At the PBEsol level, neutral Pt on the Zr site in ZrPt6Cu (P4/mmm, no. 123) (32-atom simulation cell) shows a density of electronic states g(E) within roughly 0.4 eV on either side of the Fermi level of 0.878 states/eV per atom.
According to HSE03, a neutral Zr vacancy defect (15-fold site) in Zr3PtN (Cmcm, no. 63) (30-atom simulation cell) has a density of electronic states g(E) within roughly 0.4 eV on either side of the Fermi level of 0.512 states/eV per atom.